DFT results

We ran ωB97X-D3(BJ) on the protonolysis reaction WCl5 + (CH3)2NNH2 → W(CH3N(CH3)NH)Cl4 + HCl in the gas phase and found that its W-N distance (new bond, first product) is 1.88 Å, its Mayer bond index for the W-N bond formed in the first product is 1.70, its charge on W in the first product from Hirshfeld population analysis is 0.51 e, its H–Cl internuclear separation for the new bond in the second-listed product is 1.28 Å and its Mayer bond order between the newly bonded H and Cl atoms in the second product is 0.99.
We ran PBE0-D3(BJ) on gaseous W(NtBu)2(OiPr)2 and found that its W-N bond length (central atom to ligand) is 1.748 Å, its W-O bond length (central atom to ligand) is 1.886 Å, its IAO atomic charge at the W center is 1.64 e and its q_Bader(W), central atom is 2.70 e.
When the gas-phase protolysis WCl6 + N2H4 → W(NH2NH)Cl5 + HCl is calculated with ωB97X-D3(BJ), the W-N distance (new bond, first product) is 2.00 Å, the Mayer bond index for the W-N bond formed in the first product is 1.57, the charge on W in the first product from Hirshfeld population analysis is 0.54 e, the H–Cl internuclear separation for the new bond in the second-listed product is 1.28 Å and the Mayer bond order between the newly bonded H and Cl atoms in the second product is 0.99.
When gaseous W(NtBu)2I2 is calculated with PBE0-D3(BJ), the W-N bond length (central atom to ligand) is 1.731 Å, the W-I bond length (central atom to ligand) is 2.636 Å, the IAO atomic charge at the W center is 1.14 e and the q_Bader(W), central atom is 2.13 e.